* tetragonal Pt2Si, Ge incorporated on the Si sublattice, 1 in every 8 substituted: PBE lattice parameter a 3.980 Å, lattice constant c 6.039 Å, doped-site bond distance d_avg, averaged over the 8 nearest neighbours 2.546 Å, ΔV/V (per-atom volumes) 0.996 %
* SnSi5C6 in P3m1: PBE lattice parameter a 3.177 Å, lattice constant c 15.66 Å
* ScB2, (11-20) film, about 11 Å thick: PBEsol lattice parameter a 3.480 Å, b-axis length 5.413 Å, average nearest-neighbor distance ⟨dNN⟩ 1.978 Å, separation of the outermost nuclei along the surface normal 9.543 Å
* Mo2STe3 in Imm2, Bi substituting for Te (site 3 of 3), 8.33% Bi: r2SCAN+rVV10 lattice parameter a 3.427 Å, b-axis length 28.53 Å, lattice constant c 5.922 Å, doped-site bond distance d_avg, averaged over the 3 nearest neighbours 2.867 Å, ΔV/V (per-atom volumes) 0.132 %